First-principles data

r²SCAN gives the (11-20) face of trigonal TaNbCN [P3m1] (4.5 Å thick layer) a surface energy of 3.04 J m⁻².
MACE-MPA-0+D3(BJ) (machine-learned potential) gives monoclinic ordered InTe0.5Se0.25S0.25 [Pm] a bulk modulus B of 22 GPa.
PBE gives the (11-20) face of rhombohedral In5NP2As2 [R3m] (8.3 Å thick layer) a surface energy of 0.36 J m⁻².
r2SCAN+D3(BJ)-ATM gives the (10-10) face of trigonal Pt2Al3 [P-3m1] (10.9 Å thick layer) a work function Φ of 4.77 eV.
PBEsol predicts that the (110) face of chalcopyrite CuInSe2 (6.1 Å thick layer) has a surface energy of 0.39 J m⁻².
PBE gives rhombohedral ordered CdHf0.5Ti0.5O3 [R3] a formation energy referenced to the R3c phases of CdHfO3 and CdTiO3 of 11.87 meV/atom.
PBEsol gives monoclinic ordered In0.375Ga0.375Al0.25As [Pm] a ρ of 5.074 g cm⁻³, a ⟨dNN⟩ of 2.483 Å, a length of lattice vector a of 7.111 Å, a b-axis length of 4.105 Å, a c lattice constant of 13.53 Å and a cell angle beta (conventional cell) of 90.03 deg.
LDA predicts that a 2D sheet of monoclinic AgInI4 [P2/m] (2L) has a theoretical direct gap Eg,dir of 0.602 eV.
PBE predicts that the (100) surface of Co3Al8 [C2/m] (12.1 Å film) (remark: doubtful: it includes the strain energy of another functional's geometry) has a surface energy of 1.04 J m⁻².
PBEsol predicts that Pt3Ag2 [C2/m] has a theoretical band gap of 0.00 eV.
r²SCAN gives the (10-10) face of hexagonal AuZnGa [P-62m] (18.8 Å thick layer) a ⟨dNN⟩ of 2.637 Å, a geometric slab thickness excluding atomic radii of 17.07 Å and a shortest interatomic contact of 2.571 Å.
PBEsol predicts that a (001) film of CaSi (about 8 Å thick, with Sr for the outermost Ca) has a theoretical band gap of 0.00 eV.